tantalum gallium nitride (Ta3GaN) [Cmcm]
functional: r²SCAN
density of states within about 0.4 eV of the Fermi energy: 0.384 states/eV per atom
Hill shear modulus: 107.3 GPa
Young's modulus E in the Hill approximation: 281.2 GPa
Poisson's ratio (Voigt–Reuss–Hill average): 0.310
longitudinal sound velocity v_l (polycrystalline): 5.168 km s⁻¹
polycrystalline transverse sound velocity: 2.712 km s⁻¹

Sc6P2Te3S [P-1], As substituting for P, 1 in 6
functional: HSE
density of states within about 0.4 eV of the Fermi energy: 0.346 states/eV per atom

LaYGeSe [R3m], Si_{Ge}, 1/7 substitution
functional: HSEsol
remark: doubtful: the average over energy may be far from the value at the Fermi level itself, and can even change the other way
density of states within about 0.4 eV of the Fermi energy: 0.195 states/eV per atom

C11b Cr2Al [I4/mmm], Re substituting for Cr, 1 in 18
functional: AM05
density of states within about 0.4 eV of the Fermi energy: 0.775 states/eV per atom

Zr3Sc3Sn2 [Fmmm]
functional: GGA-PBEsol
density of states within about 0.4 eV of the Fermi energy: 1.214 states/eV per atom
Hill shear modulus: 39.89 GPa
Young's modulus E in the Hill approximation: 104.2 GPa
max. Γ phonon freq. (computed cell): 231.7 cm-1
energy relative to the composition-weighted average of Sc3Sn and Zr3Sn in their Pm-3m forms: 2.436 meV atom⁻¹
Poisson's ratio (Voigt–Reuss–Hill average): 0.306

Mg-Ag-Ga compound MgAg5Ga6 [C2/m], Mg_{Ag}^{×} (next to 6 Ag and 6 Ga), cell size N_atoms = 36
functional: r2SCAN-L
density of states within about 0.4 eV of the Fermi energy: 0.337 states/eV per atom

V3Al [Pm-3n], Nb substituting for Al, 12.5% Nb
functional: HSE
density of states within about 0.4 eV of the Fermi energy: 0.966 states/eV per atom

Ti4Sn2CP [P-3m1], N_{C}, 1/4 substitution
functional: TM
density of states within about 0.4 eV of the Fermi energy: 0.616 states/eV per atom